Computed values

formula & symmetry & functional & shear modulus (Hill average) [GPa] & Young's modulus (Hill average) [GPa] & Poisson's ratio (Hill average) \\
\hline
ordered In$_{0.5}$Ga$_{0.5}$Se$_{0.5}$Te$_{0.5}$ & Pm & PET-OMat-S+D3(BJ) (machine-learned potential) & 14.44 & 36.95 & 0.280 \\